Simulation summary

When the Ta-Cu compound TaCu in Cmcm is calculated with PBEsol, the volume is 14.5 Å³ per atom.

When ZrTi2Se6 (zirconium titanium selenide) in C2/m (+2% biaxial strain in the (001) plane) is calculated with rev-vdW-DF2, the density of states within about 0.2 eV of the Fermi level is 0.225 states/eV per atom, the energy relative to the unstrained cell is 3.146 meV/atom and the mean in-plane stress, positive in tension is 1.093 GPa.

When CaS2C2O6F6 in R-3 (-2.4% biaxial strain in the (0001) plane) is calculated with GW (G0W0@HSE06), the calculated band gap is 10.73 eV.

We ran PBEsol on the W-Co-Pt-Ni compound W6CoPtNi4 in Amm2 (on the lattice of Fe6CoPtNi4) and found that its mean distance to the nearest neighbour is 2.472 Å and its mean distance from the W site to its 12 nearest neighbours is 2.518 Å.

When In2AlGaSe6 (indium aluminum gallium selenide) in R3m (+1.5% uniaxial strain along [11-20]) is calculated with r2SCAN+D3(BJ), the mean electron mass is 0.16 electron masses.

We ran HSE06 on CaNi2AlGa in I-4m2 and found that its calculated band gap is 0.00 eV.

We ran HSE06 on a sheet of SnSeTe (+3% biaxial strain in its plane) and found that its calculated band gap is 0.57 eV.

We ran r2SCAN+rVV10 on Pb2CrWO6 (lead chromium tungsten oxide) in Fm-3m (+1.6% uniaxial strain along [110]) and found that its net moment is 0.20 μB per atom.

We ran r2SCAN+rVV10 on C12H12N2S2 in P-1 (at 3 GPa) and found that its volume is 8.7 Å³ per atom.

We ran rSCAN on BaSc2SnO6 in P4/mmm and found that its density of states within about 0.2 eV of the Fermi level is 0.610 states/eV per atom.

When ordered AlP0.4Sb0.6 in Imm2 is calculated with SCAN, the calculated band gap is 0.66 eV.

We ran r2SCAN+SOC on ordered Hf0.2Zr0.8Zn in P4/mmm (-1.6% uniaxial strain along [100]) and found that its density of states within about 0.2 eV of the Fermi level is 0.252 states/eV per atom.